[RPBE ΔSCF on r2SCAN+rVV10 geometries] bare NiAl(110), surface Ni atom (bonded to 6 Al and 4 Ni, and to Cl of the adsorbate; 0.2 Å below the adsorbate-free surface's top heavy atom; one of 2 alike) beside reacted Cl2 (split into 2 × Cl (on Al and Ni)), coverage 1.08 per nm² (remark: its lab check passed, but had no case like this; other products may be lower): core-level Ni 2p3/2 binding energy (from the Fermi level, calibrated to one measured line) = 852.48 eV, core-level Ni 2p3/2 binding-energy shift (relative to the substrate's own line) = -0.39 eV